ordered In0.5Ga0.5P0.5As0.5 in P3m1, no. 156 by WC => lowest optical phonon at the zone centre (negative if imaginary) 50.89 cm⁻¹
Cd3Zn3SeTe5 in P3m1, at 2 GPa by r2SCAN meta-GGA => lowest optical phonon at the zone centre (negative if imaginary) 17.80 cm⁻¹
HfMo3C2N2 in P3m1, no. 156 by MACE-MPA-0 (machine-learned potential) => lowest optical phonon at the zone centre (negative if imaginary) 53.60 cm⁻¹
AlBAsSb in Pmm2, no. 25, -1% biaxial strain in the (001) plane by DFT (PBEsol) => lowest optical phonon at the zone centre (negative if imaginary) 63.89 cm⁻¹, mean lattice thermal conductivity at 300 K 40.00 W/(m K), mean lattice thermal conductivity at 300 K with a single isotope of each element 41.02 W/(m K)
BeZn3STe3 in R3m by r2SCAN meta-GGA => lowest optical phonon at the zone centre (negative if imaginary) 65.24 cm⁻¹
Sr3Ag2Mg2P4 in P-3m1, +2% biaxial strain in the (10-10) plane, other dimensions held by PET-OMAD-S (machine-learned potential) => lowest optical phonon at the zone centre (negative if imaginary) 51.24 cm⁻¹
In2Ga2N3Sb in R3m, no. 160 by PET-OMAD-S (machine-learned potential) => lowest optical phonon at the zone centre (negative if imaginary) 42.89 cm⁻¹
In4Co in I4/mmm by WC => lowest optical phonon at the zone centre (negative if imaginary) 11.04 cm⁻¹